{"formula": "AlN:Mg,Ge (4.17 and 4.17 cat%, respectively), layered hexagonal structure with the layers fixed flat", "case": "cell and ions relaxed to zero stress, single Al44Mg2Ge2N48 SQS cell", "xc": "PBEsol", "remark": "not checked against measurements", "ΔE relative to wurtzite [meV per formula unit]": 195.0}
{"formula": "sphalerite-structure GaN:(Zn,Ge) with 25 at.% Zn and 25 at.% Ge relative to all cations", "case": "cell and ions relaxed to zero stress, single Ga24Zn12Ge12N48 SQS cell", "xc": "HSE06 on r2SCAN+rVV10 geometries", "remark": "not checked against measurements", "ΔE relative to wurtzite [meV per formula unit]": 6.5}
{"formula": "GaN:Li,Nb (16.7 and 16.7 cat%, respectively), layered hexagonal structure with the layers fixed flat", "case": "cell and ions relaxed to zero stress, single Ga32Li8Nb8N48 SQS cell", "xc": "LDA", "remark": "not checked against measurements; a structure wasn't relaxed in its final electronic state; a structure has almost no gap, so the k-mesh may be too coarse", "ΔE relative to wurtzite [meV per formula unit]": 149.1}
{"formula": "zinc blende AlN with Li on 4.17% of the cation sites and Ta on 4.17% of the cation sites", "case": "stress-free, one quasi-random Al44Li2Ta2N48 cell", "xc": "r2SCAN", "remark": "not checked against measurements", "ΔE relative to wurtzite [meV per formula unit]": 88.5}
{"formula": "rock salt ZnO with Zr on 2.08% of the cation sites and compensating vacancies on 2.08% of the cation sites", "case": "stress-free, one quasi-random Zn46ZrO48 cell", "xc": "LDA", "remark": "the same calculation in r2SCAN+rVV10 missed its lab check", "ΔE relative to wurtzite [meV per formula unit]": 171.7}
{"formula": "(Li, P)-codoped AlN in the rocksalt structure (16.7% and 16.7% of cation sites, respectively)", "case": "cell and ions relaxed to zero stress, single Al32Li8P8N48 SQS cell", "xc": "r2SCAN", "remark": "the same calculation in r2SCAN+rVV10 missed its lab check", "ΔE relative to wurtzite [meV per formula unit]": 217.9}
{"formula": "planar-constrained hexagonal h-ZnO doped with In on 8.33% of cation sites and charge-balanced by 4.17% cation vacancies", "case": "cell and ions relaxed to zero stress, single Zn42In4O48 SQS cell", "xc": "HSE06 on r2SCAN+rVV10 geometries", "remark": "not checked against measurements", "ΔE relative to wurtzite [meV per formula unit]": 85.7}
{"formula": "AlN:B,Gd (4.17 and 4.17 cat%, respectively), layered hexagonal structure with the layers fixed flat", "case": "cell and ions relaxed to zero stress, single Al44B2Gd2N48 SQS cell", "xc": "HSE06 on r2SCAN+rVV10 geometries", "remark": "not checked against measurements", "ΔE relative to wurtzite [meV per formula unit]": 271.5}
{"formula": "zinc-blende Al0.75Sc0.25N co-doped with 4.17% Hf on the cation sublattice and 4.17% C on the anion sublattice", "case": "cell and ions relaxed to zero stress, single Al34Sc12Hf2C2N46 SQS cell", "xc": "PBEsol", "remark": "not checked against measurements", "ΔE relative to wurtzite [meV per formula unit]": 110.8}
{"formula": "sphalerite-structure GaN:(Zn,Sn) with 12.5 at.% Zn and 12.5 at.% Sn relative to all cations", "case": "cell and ions relaxed to zero stress, single Ga36Zn6Sn6N48 SQS cell", "xc": "HSE06 on r2SCAN+rVV10 geometries", "remark": "not checked against measurements", "ΔE relative to wurtzite [meV per formula unit]": -6.9}
{"formula": "sphalerite-structure Al0.75Sc0.25N:(Mg,Hf) with 8.33 at.% Mg and 8.33 at.% Hf relative to all cations", "case": "cell and ions relaxed to zero stress, single Al28Sc12Hf4Mg4N48 SQS cell", "xc": "r2SCAN+rVV10", "remark": "not checked against measurements", "ΔE relative to wurtzite [meV per formula unit]": 120.6}
{"formula": "(Be, Sn)-codoped AlN in the rocksalt structure (4.17% and 4.17% of cation sites, respectively)", "case": "cell and ions relaxed to zero stress, single Al44Be2Sn2N48 SQS cell", "xc": "HSE06 on r2SCAN+rVV10 geometries", "remark": "the same calculation in r2SCAN+rVV10 missed its lab check", "ΔE relative to wurtzite [meV per formula unit]": 346.6}